DFT results

With DFT-r2SCAN, we obtain for a neutral vacant copper site (12-fold site) in AuCu<sub>2</sub> [P6<sub>3</sub>/mmc, hexagonal] (36-atom cell) a largest shift of a host atom of 0.207 Å.
Calculations on the (11-20) face of MgCN<sub>2</sub> [R-3m, rhombohedral] (4.9 Å film) with DFT (LDA) yield a calculated band gap of 3.22 eV.
Calculations on a neutral Ru vacancy in CaRu2P2 [I4/mmm] (25-atom cell) with DFT-r2SCAN yield a mean outward shift of the defect site's first shell of neighbours of -0.077 Å and a largest shift of a host atom of 0.103 Å.
With DFT-HSE06, we obtain for the (100) face of Cu<sub>2</sub>GeSSe<sub>2</sub> [Cmc2<sub>1</sub>, orthorhombic] (11.5 Å film) a calculated band gap of 1.50 eV.
Calculations on a palladium-on-platinum substitution in TaPt [P4/nmm, tetragonal] (1 in 16) with DFT-PBEsol yield a substitution energy of 0.43 eV.
With DFT-PBEsol, we obtain for Hf<sub>2</sub>NiSi<sub>3</sub> [Fmmm, orthorhombic] a density of states within about 0.4 eV of the Fermi level of 0.264 states/eV per atom.
With r2SCAN+D3(BJ), we obtain for Hf3TiS5Se3 [Cm] an electron effective mass of 0.73 electron masses.
With DFT-HSE06, we obtain for the (100) surface of Hg2Zn3S4Se [I-4m2] (5.9 Å film) a calculated band gap of 2.26 eV.
Calculations on a zinc-on-germanium substitution in VMo<sub>4</sub>GeSi<sub>2</sub> [C2/c, monoclinic] (1 in 4) with DFT-PBEsol yield a substitution energy of 0.10 eV.
With DFT-r2SCAN, we obtain for the (10-10) surface of LuPtSn [P-62m] (6.4 Å film) a work function of 3.56 eV.
With Stillinger-Weber (force field), we obtain for Cd<sub>3</sub>HgS<sub>4</sub> [Pm, monoclinic] an energy of mixing from CdS and HgS in the R3m structure of 0.041 meV/atom.
Calculations on the (100) face of CrRh [Cmmm, orthorhombic] (11.4 Å film) with DFT-HSE06 (remark: doubtful: it includes the strain energy of another functional's geometry) yield a surface energy of 3.09 J/m².
Calculations on the (11-20) surface of Ta3TiC4 [R-3m] (6.2 Å film) with DFT-HSE06 yield a calculated band gap of 0.00 eV.
Calculations on HfSb [P213] with DFT-PBEsol yield a Poisson's ratio (Hill average) of 0.273, a longitudinal speed of sound in a polycrystal of 4.237 km/s, a transverse speed of sound in a polycrystal of 2.369 km/s and an elastic Debye temperature of 282.4 K.
With DFT-r2SCAN, we obtain for a chromium-on-tin substitution in A15 V<sub>3</sub>Sn (1 in 8) a substitution energy of 0.68 eV.
Calculations on a niobium-on-titanium substitution in L12 TiIr<sub>3</sub> [Pm-3m, cubic] (1 in 8) with DFT (LDA) (remark: doubtful: it includes the strain energy of another functional's geometry) yield a substitution energy of 0.50 eV.
Calculations on the neutral calcium self-interstitial in CaLaPt<sub>4</sub>Sn<sub>2</sub> [P-6m2, hexagonal] (32-atom cell, from the pure elements) with rMS-RPBEl (remark: doubtful: it includes the strain energy of another functional's geometry) yield a formation energy of 0.81 eV.
Calculations on Po<sub>4</sub>S<sub>5</sub>O<sub>3</sub> [P-43m, cubic] with DFT (LDA) (remark: doubtful: it includes the strain energy of another functional's geometry) yield an energy of mixing from PoO2 and PoS2 in the Fm-3m structure of 306.3 meV/atom.
With DFT-r2SCAN, we obtain for a cobalt-on-iron substitution in FeIr<sub>2</sub> [P-3m1, trigonal] (1 in 9) a density of states within about 0.4 eV of the Fermi level of 0.918 states/eV per atom, a spin polarisation near the Fermi level of -4.21 %, a net spin moment of the cell of 26.2 μB and a largest spin moment on one atom of 3.090 μB.
Calculations on Mg<sub>4</sub>La<sub>4</sub>ZnCd<sub>3</sub>In<sub>4</sub> [P-43m, cubic] with PET-MAD-S 1.6 (machine-learned potential) yield a shear modulus (Hill average) of 15.77 GPa, a Young's modulus (Hill average) of 43.28 GPa, a highest zone-centre vibration of the computed cell of 193.4 cm⁻¹, an energy of mixing from MgLaZnIn and MgLaCdIn in the F-43m structure of -0.120 meV/atom, a Poisson's ratio (Hill average) of 0.372 and a longitudinal speed of sound in a polycrystal of 3.522 km/s.
With PBEsol+DMFT, we obtain for a lithium-on-nickel substitution (site 2 of 3) in Mn<sub>2</sub>IrNi<sub>3</sub>Ga<sub>2</sub> [P-4m2, tetragonal] (1 in 12) a largest lasting moment of a d shell in the paramagnet of 3.466 μB and a largest instantaneous moment of a d shell of 3.635 μB.
With DFT-HSE06, we obtain for the (11-20) face of NiAgCu<sub>2</sub>Al<sub>6</sub> [P3m1, trigonal] (8.3 Å film) a calculated band gap of 0.00 eV.
With PET-OMat-S (machine-learned potential), we obtain for Ag substituting for Pd (next to 12 Cu) in Pd3Cu7 [P-1] (1 in 9) a substitution energy of 0.61 eV.
With DFT-PBEsol, we obtain for a neutral vacant iron site (site 1 of 3) in Fe<sub>5</sub>Pt<sub>6</sub>Ni [Cmmm, orthorhombic] (36-atom cell) a density of states within about 0.4 eV of the Fermi level of 0.931 states/eV per atom, a spin polarisation near the Fermi level of -36.92 %, a net spin moment of the cell of 49.99 μB and a largest spin moment on one atom of 3.074 μB.